Compound & Symmetry & Method & Electron effective mass [m₀] \\
\hline
CdAl2Te3Se & P1 & r²SCAN+rVV10 & 0.24 \\
SrCaSn2S4 & P2/m & r²SCAN+rVV10 & 0.33 \\
ScMo$_2$O$_6$ & P2$_1$ & r²SCAN+U & 2.40 \\
Zn$_2$NiF$_6$ & C2/m & r²SCAN+U & 21.00 \\
BiBr2F & Immm & r²SCAN+rVV10 & 0.58 \\
FeMoO7Sr3 & #107 & r²SCAN+U & 7.70 \\
Ca$_3$HgCl$_8$ & R$\bar{3}$m & r²SCAN+rVV10 & 0.56 \\
KV(CO$_3$)$_2$ & P$\bar{1}$ & r²SCAN+U & 5.80 \\
K$_4$SrSi$_3$O$_9$ & Ama2 & r2SCAN & 0.49 \\
CsAg2MoBr8 & P-1 & r²SCAN+U+rVV10 & 1.70 \\
InAl$_2$N$_3$ & Cmc2$_1$ & r2SCAN & 0.28 \\
hexagonal gadolinium indate & - & r2SCAN & 0.40 \\